{"compound": "BaPdO(AsO4)", "space_group": "C2/c", "method": "r²SCAN", "NN As–O separation [Å]": 1.68, "NN Pd–O separation [Å]": 1.88, "NN Ba–O separation [Å]": 2.72}
{"compound": "Ir1 K2 Lu1 O6", "space_group": "Fm-3m", "method": "r²SCAN", "NN Ir–O separation [Å]": 1.89, "NN Lu–O separation [Å]": 2.18, "NN K–O separation [Å]": 2.88}